First-principles data

According to transition-state theory on r2SCAN+rVV10, H2O adsorbed on a full inhibitor layer of 3-hexyne (bound by hexyne + H* → C6H11*; 2.5 per nm²) on amorphous HfO$_{2}$ with 6.7×10¹⁴ OH/cm² (10 Pa gas pressure, 1.19 nm² cell) (remark: this method missed its lab check on layers' densities and losses; one patch of a glass that a learned potential made) has a lg θ$_{eq}$ for molecular adsorption at 250 °C, with no reactions considered of -2.9.
At the ωB97M-V//r2SCAN+rVV10 level, the reaction Hf-O-H* + HfCl4 → Hf-O-HfCl3* + HCl (next cycle's ligand exchange; following O-H* + HfCl4 → O-HfCl3* + HCl and then O-HfCl3* + H2O → O-HfCl2(OH)* + HCl and then O-HfCl2(OH)* + H2O → O-HfCl(OH)2* + HCl and then O-HfCl(OH)2* + H2O → O-Hf(OH)3* + HCl; the grafted Hf is bonded to one O and one OH of the surface) on silanol-terminated SiO$_{2}$(101) in the α-cristobalite structure, α$_{OH}$ = 4.9 OH/nm² (single silanols only) (in-plane supercell area 1.63 nm²) (remark: not checked against measurements) shows an adsorption energy before reaction, E(adsorbed) − E(separated) of -2.14 eV, a reaction energy from separated reactants to separated products of -0.78 eV, a product-complex energy relative to the separated reactants (products adsorbed, not yet desorbed) of -0.91 eV and a desorption energy E$_{des}$ (gaseous product) of 0.13 eV.
At the rev-vdW-DF2 level, CH3C(CH3)NC adsorbed on Ni/Si-terminated NiSi(111) shows a q$_{Bader}$(ads) of -1.73 e, a work function change upon adsorption at one adsorbate per 1.16 nm² of -1.02 eV and a highest harmonic wavenumber of the adsorbate of 3034 cm^-1.
According to TASK on r2SCAN geometries, bulk GaAs (F-43m) in which 1.56% of the arsenic sites are occupied by sulfur (impurity density 3.4×10²⁰ cm⁻³) (neutral dopants in a periodic supercell, undoped r2SCAN lattice parameters, without SOC) (remark: not checked against measurements; the sampled k-points may miss some valleys) has an E$_{F}$ − E$_{C}$ (undoped host with the same number of electrons in jellium) of 0.538 eV.
At the DD-r2SCAN + one-dimensional multiphonon theory with HSE06 coupling level, a C substitutional on N in beta-Si$_{3}$N$_{4}$ (P6$_{3}$/m, No. 176) (3-fold Si-coordinated N site, mean distance 1.74 Å, total magnetic moment 1 μB for q = 0 and 0 μB for q = -1, metastable configuration for q = 0) (remark: from an extrapolated curve; other routes probably dominate; such values missed their lab check badly, and real capture can be far faster) shows a hole capture cross-section σ$_{p}$ at 300 K via direct multiphonon emission, defect charge q = -1 before capture of 8e-19 cm².
According to r2SCAN on HSE06 geometries, Fe on Ti's site in rutile TiO2 (P42/mnm) (charge +2, spin 2, about Cs symmetry, nucleus: O with 3 Ti at 1.94 to 1.98 Å, 4.14 Å from the atom with the most spin, mean of 2 alike) has an e²qQ/h for ¹⁷O of 1.27 MHz and a site spin magnetisation (Voronoi-cell integration) of 0.024 electrons.
At the DFT (r2SCAN) level, a Zn atom (bonded to 4 O; 3.79 Å from the defect) at an O vacancy (charge 0; the missing O was bonded to 3 In and 1 Ga; nearest metals Ga at 1.7 Å, In at 2.2 Å, In at 2.5 Å, In at 2.6 Å and Zn at 3.1 Å) in amorphous multicomponent oxide with In, Ga and Zn cations in a mole ratio of 1:3:2 (remark: such values missed their lab check; a learned potential made the glass) shows a C_Q(⁶⁷Zn) of 18.1 MHz and an EFG tensor asymmetry of 0.23.
According to PBE0-D3(BJ)//ωB97X-D3(BJ), gaseous InMe3(CO) (name: carbonyltrimethylindium) (remark: not checked against measurements) has a vertical ionization energy of 8.64 eV, an adiabatic ionization energy (AIE) of 7.73 eV, an EA_adiab of 0.58 eV and a vertical electron detachment energy of the anion of 1.44 eV.
At the r2SCAN ΔSCF level, an Al substitutional on Ga adjacent to a Ga interstitial in β-Ga$_{2}$O$_{3}$ (charge +3, on the Ga site with 4 O at 1.84 to 1.87 Å, atom: Al with 6 O at 1.79 to 2.14 Å and 1 Ga at 2.49 Å, part of the defect) (remark: such values missed their lab check, which had only other elements) shows an Al 2p binding energy minus that of aluminum substituting for gallium in charge state 0 of 1.09 eV, an initial-state contribution to the Al 2p core-level shift relative to substitutional Al on the Ga site in charge state 0 of 1.14 eV and a final-state contribution to the Al 2p core-level shift relative to Al on the Ga site in charge state 0 of -0.05 eV.
According to ωB97M-V//r2SCAN+rVV10, the reaction Si2H6(g) → SiH3* + SiH3* (dissociative adsorption) at the two atoms of one dimer (bare Si and bare Si) on strained Si$_{0.5}$Ge$_{0.5}$(001)-(2×1):H, lattice-matched in plane to Si (−2.0%), with the reaction site excluded from the H coverage (in-plane supercell area 2.36 nm²) (remark: r2SCAN+rVV10 missed its lab check on barriers; a lower path may exist; one random arrangement of the alloy) has an E$_{a}$ from the adsorbed state of 0.75 eV, an energy of the transition state above the separated reactants of 0.18 eV, an activation energy of the reverse reaction of 2.95 eV and an overall activation energy, largest rise from any state to a later one of 0.75 eV.
According to rev-vdW-DF2 on r2SCAN+rVV10 geometries, one Ne atom in porous organosilicate glass (SiCOH) with a CH3:Si ratio of 2:3 (Si$_{27}$C$_{18}$O$_{45}$H$_{54}$ model) (energetically preferred site in one glass model, centered 2.46 Å from the nearest atom of the unperturbed network, closest approach Ne–H at 2.54 Å) (remark: not checked against measurements; the glass is a bond-switching model) has an E(host + dissolved gas) − E(host) − E(free gas) of -0.08 eV.
At the DFT-PBEsol level, Er-doped tetragonal (P42/nmc) Hf$_{0.5}$Zr$_{0.5}$O$_{2}$ with Er on 12.5% of cation sites and compensating vacancies on 3.12% of O sites (σ = 0, single SQS configuration, Hf$_{14}$Zr$_{14}$Er$_{4}$O$_{62}$) (remark: the same calculation in r2SCAN+rVV10 missed its lab check) shows an energy referenced to the polar Pca21 structure of -13.1 meV per formula unit.
According to LAK, beta-PdH (r²SCAN geometry) (remark: the lattice has imaginary phonons at 295 K in one or more functionals) has a resistivity–mean free path product, constant-λ approximation of 9.01 ×10⁻¹⁶ Ω m².
At the LAK on r2SCAN geometries level, an In atom (bonded to 5 O; to 6 O without the defect; 2.51 Å from the defect) at interstitial H (charge -1; as a hydroxyl; nearest metals Ga at 2.2 Å, In at 2.5 Å, Zn at 2.6 Å, Ga at 2.7 Å and Ga at 2.8 Å) in amorphous phase of InGaZnO$_{4}$ (3 K/ps quench) (remark: such values missed their lab check, which had only other elements; a learned potential made the glass; it may ionize in a larger cell; metals trap two of the electrons, and in HSE06 such forms are almost never as stable as charge +1; includes a lasting rearrangement of the glass) shows a C_Q(¹¹⁵In) of 246 MHz.
At the RPBE + a Boltzmann size-effect model level, CsCl-type RhAl (monocrystalline, zero surface specularity, mean over crystallographic orientations) (remark: not checked against measurements; its bulk resistivity comes from a calculation that missed its lab check) shows a square-wire resistivity at 295 K and 5 nm linewidth of 39.8 μΩ cm, a square-wire resistivity at 295 K and 10 nm linewidth of 23.2 μΩ cm, a square-wire resistivity at 295 K and 20 nm linewidth of 14.5 μΩ cm and a square-wire resistivity at 295 K and 50 nm linewidth of 8.89 μΩ cm.
At the r2SCAN+rVV10 level, the Cu_2 cluster on OH/H-terminated Si(100)-(2×1) (one OH and one H per dimer, all OH on the same side of the dimer row) (lowest-energy structure found, unreacted with the surface) (remark: this method missed its lab check; an atom lies within the surface) shows an E$_{form}$ per atom (vs. bulk metal) of 1.56 eV and a binding energy per atom relative to free atoms (positive = bound) of 2.58 eV.